First-principles data

compound; space group; system; method; remark; result
surface-bound SiH2F on silicon-terminated Mo5Si3(110); -; -; rev-vdW-DF2; this method missed its lab check; formation energy (against HF(g), SiH4(g) and H2(g)) -2.51 eV
a-InGaZnO4; -; "O atom (bonded to 1 In, 1 Ga and 2 Zn; 3.69 Å from the defect) at an O vacancy holding two H (charge +2; as one H on metal and a hydroxyl; the missing O was bonded to 2 In and 1 Ga; nearest metals Ga at 1.8 Å, In at 2.1 Å, In at 3.0 Å, Ga at 3.7 Å and Ga at 3.7 Å)"; DFT-r2SCAN; "not checked against measurements; a learned potential made the glass; without the cell's charged background, about 0.2 eV higher per unit of positive charge; with the core hole its sign may differ"; "initial-state O 1s binding-energy shift (relative to its element's mean in the defect-free film) 0.41 eV; initial-state O 1s binding-energy shift (relative to the same atom without the defect) 0.15 eV"
alpha-quartz SiO2; P3221; interstitial F next to interstitial H, charge 0, atom: Si with 3 O at 1.60 to 1.62 Å and 1 F at 1.62 Å, 1.6 Å from the defect; HSE06 ΔSCF on r2SCAN geometries; "such values missed their lab check; the frozen core may make Si's shifts 10 to 20% too large"; core-level Si 2p binding-energy shift (relative to the perfect crystal) 0.19 eV
H–I bond scission of HI* to H* + I* over Mo(321); -; -; RPBE//rev-vdW-DF2; not checked against measurements; reaction energy (each species adsorbed separately) -2.46 eV
HfZrO4 (hafnium zirconate); #7; V_O-V_O, polar orthorhombic phase, Hf and Zr in alternate (001) planes, charge +1, spin 1/2, on the O site with 1 Hf and 2 Zr at a mean 2.11 Å and the O site with 2 Hf and 2 Zr at a mean 2.19 Å, about C1 symmetry, nucleus: O with 2 Zr at 2.06 to 2.13 Å and 1 Hf at 2.15 Å, 2.13 Å from the atom with the most spin; DFT-HSE06; -; net p spin on the atom (in its PAW sphere) 0.012 electrons
non-crystalline In–Ga–Zn oxide with [In]:[Ga]:[Zn] = 1:3:2; -; "metal with a share of the trapped electrons at interstitial H (charge -1; with two electrons trapped on metals)"; HSE06 on r2SCAN geometries; "such values missed their lab check; a learned potential made the glass; some sites include a lasting rearrangement of the glass; most sites are probably less stable than at charge +1"; "size of the quadrupole coupling C_Q of ⁶⁷Zn (mean over 4 sites where that is Zn) 24.2 MHz; size of the quadrupole coupling C_Q of ⁶⁷Zn (lowest of 4 sites where that is Zn) 17.9 MHz; size of the quadrupole coupling C_Q of ⁶⁷Zn (highest of 4 sites where that is Zn) 35.9 MHz; scatter (1σ) of the size of the quadrupole coupling C_Q of ⁶⁷Zn (over 4 sites where that is Zn) 8.2 MHz; size of the quadrupole coupling C_Q of ⁷¹Ga (mean over 15 sites where that is Ga) 22.1 MHz; size of the quadrupole coupling C_Q of ⁷¹Ga (lowest of 15 sites where that is Ga) 12.4 MHz"
ferroelectric orthorhombic hafnium dioxide; -; Na_Hf center, best-case growth conditions for incorporation, μ_Na = -2.32 eV and μ_Hf = -9.15 eV with the elemental standard states as zero; r2SCAN with HSE06 band edges; not checked against measurements; "formation energy with Fermi level at valence band top (charge -1) 6.17 eV; formation energy with Fermi level at valence band top (charge -3) 8.88 eV; formation energy with Fermi level in mid gap -0.24 eV"
non-crystalline In–Ga–Zn oxide with [In]:[Ga]:[Zn] = 3:1:2; -; "O atom (bonded to 2 In and 1 Zn; 2.78 Å from the defect) at interstitial H (charge -1; as H on metal; nearest metals Zn at 1.8 Å, In at 1.9 Å, Zn at 2.5 Å, In at 2.7 Å and Ga at 3.3 Å)"; LAK on r2SCAN geometries; "such values missed their lab check; a learned potential made the glass; usually not the lowest form at this charge; includes a lasting rearrangement of the glass"; quadrupole coupling C_Q of ¹⁷O 3.97 MHz
clean AlAs(110); -; "band of the bend of AsH bonded to Al and C (the higher in wavenumber of 2 such; one mode per cell) at the reacting site after the step AsH2C(CH3)3(g) → AsHC(CH3)3* + H* (at two bonded surface atoms (bare Al and bare As)), cell covering 1.4 square nanometres"; DFT-PBEsol; the product may have lower forms; harmonic wavenumber 692 cm-1
the aqueous cleavage of the Si-Si bond of Si(SiH3)F2-SiH3 (a cluster model of silicon) by HF; -; 2 further explicit waters, etchant at 1 mol/L, associative path; ωB97M-V/SMD//B3LYP-D4; "this method missed its lab check; the change with temperature is unreliable"; "Gibbs energy barrier at 80 °C (largest rise from the reactants or any minimum reached first) 98.7 kJ/mol; log10 of the Eyring rate per bond in s⁻¹ (80 °C, 1 mol/L of etchant) -1.7"
Ga-doped antipolar orthorhombic Pbca Hf0.5Zr0.5O2 with 6.25% Ga on the cation sites and 1.56% charge-compensating O vacancies on the O sites; -; in-plane cell vectors of the polar phase's (111) plane scaled by 0% biaxial strain, own orientation of lowest energy, one special quasi-random Hf15Zr15Ga2O63 cell; DFT-r2SCAN; not checked against measurements; calculated band gap (counting any defect levels) 4.18 eV
the reactant complex of the gas-phase insertion TaI5 + SiF2 → Ta(SiF2I)I4; -; singlet; ωB97X-D3(BJ); -; "entropy at 298 K and 1 bar relative to the separated reactants -159.7 J/(mol K); Ta-F distance (additional bond between the two reactants) 2.22 Å; Ta-F Mayer bond order (additional bond between the two reactants) 0.30; total Hirshfeld charge on the first reactant's atoms 0.09 e"